First-principles data

| compound | symmetry | case | experiment | theory | result |
|---|---|---|---|---|---|
| monoclinic ordered Sn₀.₂₅Ge₀.₇₅O₂ | C2/m | Fe-for-Ge substitution (site 2 of 2), 1 in 9 | - | hybrid DFT (HSE06) | lattice parameter a 9.018 angstrom; b 5.872 angstrom; c-axis lattice parameter 4.536 angstrom; avg. dopant–NN distance (6 neighbors) 1.921 angstrom; ΔV_atom/V_atom 0.897 % |
| monoclinic GaPt₂Zr₂ | C2/c | (010) surface plane, 5.6 Å film | - | vdW-DF2 | workfunction 4.16 eV |
| hexagonal Ir₃Sc₅ | P6₃/mcm | neutral O interstitial defect, 32-atom cell | - | TM | N(E) within ~0.4 eV of E_F 0.748 states/eV per atom |
| hexagonal Al₃MnZr₃Si₂ | P6̄2m | (101̄0) surface plane, 22.7 Å film | - | DFT-PBEsol | workfunction 3.69 eV |
| tetragonal Ba₃SiO₅ | I4/mcm | Pt-for-Si substitution, 1 in 4 | - | mBEEF | total spin magnetic moment of the cell 2.003 Bohr magnetons; maximum local spin moment 0.787 Bohr magnetons |
| rock-salt ZrN | Fm-3m | - | formation enthalpy = -365.5 kJ/mol (298 K) | OFR2 | formation energy -1.99 eV per atom |
| tetragonal CuAu₃ | I4/mmm | (100) surface plane, 9.9 Å film | - | HSE12s | workfunction 4.78 eV |
| rhombohedral SnBaO₃ | R3̄ | (112̄0) surface plane, 8.5 Å film | SnBaO3 (Pm-3m): electron affinity = 3.91 eV | HSE12 | electron affinity 2.33 eV |
| monoclinic ordered MoSSe₀.₅Te₀.₅ | Pm | two-dimensional (2D) nanosheet, 2 layers | - | r2SCAN+D3(BJ) | hole effective mass (harmonic mean over directions) 3.160 m_e |
| orthorhombic WGeSi | Fmm2 | Ga-for-Si substitution (site 2 of 3), 1 in 12 | - | DFT (r2SCAN) | substitution energy 0.26 eV |
| orthorhombic Fe₃B₄ | Immm | C-for-B substitution (9-fold site), 1 in 20 | - | hybrid DFT (HSE06) | N(E) within ~0.4 eV of E_F 0.212 states/eV per atom; spin polarization ratio near the Fermi energy -42.50 %; total spin magnetic moment of the cell 45.83 Bohr magnetons; maximum local spin moment 3.338 Bohr magnetons |
| hexagonal Al₃PAs₂ | P6₃mc | - | - | DFT-PBEsol | v_t (polycrystal) 3.482 km s⁻¹; Debye temperature Θ_D from the average sound velocity 411.5 K |